Computed values

crystal & symmetry & system & theory & remark & result \\
\hline
wurtzite GaN & P63mc & Mo on Ga's site, charge +1, 2 unpaired electrons, no free-carrier scattering, 1e20 defects/cm³ & r²SCAN + T-matrix and Boltzmann transport & this method missed its lab check on dopants that give free carriers; leaves out scattering by the defect's spin or reorientation & mean phonon-defect scattering rate from the mass change alone (1 THz) 0.0066 ns⁻¹; mean phonon-defect scattering rate from the mass change alone (1.5 THz) 0.036 ns⁻¹; mean phonon-defect scattering rate from the mass change alone (2 THz) 0.13 ns⁻¹; mean phonon-defect scattering rate from the mass change alone (3 THz) 1.0 ns⁻¹; mean phonon-defect scattering rate from the mass change alone (4 THz) 8.1 ns⁻¹; mean phonon-defect scattering rate from the mass change alone (6 THz) 11 ns⁻¹ \\
B4 zinc monoxide & - & selenium-for-oxygen substitution, 1 × 10²⁰ neutral defects per cubic centimeter & PBEsol (partly with r²SCAN force constants) + T-matrix and Boltzmann transport & the same calculation in r2SCAN missed its lab check & mean phonon-defect scattering rate from the mass change alone (1.5 THz) 1.1 ns⁻¹; mean phonon-defect scattering rate from the mass change alone (2 THz) 4.5 ns⁻¹; mean phonon-defect scattering rate from the mass change alone (3 THz) 14 ns⁻¹; mean phonon-defect scattering rate from the mass change alone (4 THz) 8.2 ns⁻¹ \\
c-boron monoarsenide & - & magnesium-for-boron substitution, N$_{defect}$ = 1e20 cm^-3, charge state -1, free-carrier scattering omitted & r²SCAN + T-matrix and Boltzmann transport & this method missed its lab check on dopants that give free carriers & mean phonon-defect scattering rate from the mass change alone (1.5 THz) 0.0074 ns⁻¹; mean phonon-defect scattering rate from the mass change alone (2 THz) 0.025 ns⁻¹; mean phonon-defect scattering rate from the mass change alone (3 THz) 0.15 ns⁻¹; mean phonon-defect scattering rate from the mass change alone (4 THz) 0.79 ns⁻¹; mean phonon-defect scattering rate from the mass change alone (6 THz) 1.9 ns⁻¹; mean phonon-defect scattering rate from the mass change alone (8 THz) 0.47 ns⁻¹ \\
bixbyite diindium trioxide & - & aluminum-for-indium substitution, indium site of S$_{6}$ point symmetry, charge q = +2, scattering from mobile carriers omitted, [defect] = 1 × 10²⁶ m⁻³ & HSE06 (partly with r²SCAN force constants) + T-matrix and Boltzmann transport & the same calculation in r2SCAN missed its lab check on dopants that give free carriers; rough, as an atom is too loosely held to be harmonic & mean phonon-defect scattering rate from the mass change alone (0.5 THz) 0.0084 ns⁻¹; mean phonon-defect scattering rate from the mass change alone (1 THz) 0.13 ns⁻¹; mean phonon-defect scattering rate from the mass change alone (1.5 THz) 0.60 ns⁻¹; mean phonon-defect scattering rate from the mass change alone (2 THz) 1.9 ns⁻¹; mean phonon-defect scattering rate from the mass change alone (3 THz) 15 ns⁻¹; mean phonon-defect scattering rate from the mass change alone (4 THz) 26 ns⁻¹ \\